Calculated properties

Within DFT-r2SCAN, Tl₂Zr₃Se₆ (C2/m) is found to have a net spin moment of 0.00 μB/atom.